Computed values

We ran LDA on tetragonal Ti-Cu-Al compound TiCuAl2 (P4/mmm, tetragonal) (same cell size and shape as ScCuAl2) (remark: without LO-TO splitting) and found that its highest Γ-point phonon frequency is 328 1/cm. We ran PET-OMAD-S (machine-learned potential) on cubic ReO3 (Pm-3m, cubic) (external pressure of 3 GPa) (remark: without LO-TO splitting) and found that its highest Γ-point phonon frequency is 734 1/cm. We ran PBEsol on tetragonal Cd2GeSe4 (I-42m, tetragonal) ((001)-plane biaxial strain: +2.4%) (remark: without LO-TO splitting) and found that its highest Γ-point phonon frequency is 278 1/cm. When monoclinic ordered Cd0.75Hg0.25S0.25Te0.75 (Pm, monoclinic) is calculated with PET-OMat-S (machine-learned potential) (remark: without LO-TO splitting), the highest Γ-point phonon frequency is 226 1/cm. We ran r2SCAN on orthorhombic HgPb3S3Te (Pmm2, orthorhombic) (remark: without LO-TO splitting) and found that its highest Γ-point phonon frequency is 206 1/cm. We ran r2SCAN on corundum-type Mn2O3 (remark: without LO-TO splitting) and found that its highest Γ-point phonon frequency is 545 1/cm. When monoclinic strontium thorium lithium telluride Sr2ThLi2Te5 (C2/m, monoclinic) is calculated with r2SCAN (remark: without LO-TO splitting), the highest Γ-point phonon frequency is 343 1/cm. We ran PBEsol on AlInSbBi (Pmm2) (-1.6% biaxial strain in the (010) plane) (remark: without LO-TO splitting) and found that its highest Γ-point phonon frequency is 297 1/cm. We ran MACE-MPA-0 (machine-learned potential) on trigonal ordered ZnS0.5Te0.5 (P3m1, trigonal) (uniaxial strain ε = +3% along [11-20]) (remark: without LO-TO splitting) and found that its highest Γ-point phonon frequency is 285 1/cm. When trigonal RuSrTeO6 (P312, trigonal) (under uniaxial strain of -2.4% in the [0001] direction, other dimensions fixed) is calculated with PBEsol (remark: without LO-TO splitting), the highest Γ-point phonon frequency is 670 1/cm. We ran r2SCAN on InAlP2 (P3m1) (remark: without LO-TO splitting) and found that its highest Γ-point phonon frequency is 417 1/cm. We ran MACE-MPA-0 (machine-learned potential) on rhombohedral rubidium potassium scandium bromide RbK2ScBr6 (R3, rhombohedral) (remark: without LO-TO splitting) and found that its highest Γ-point phonon frequency is 202 1/cm.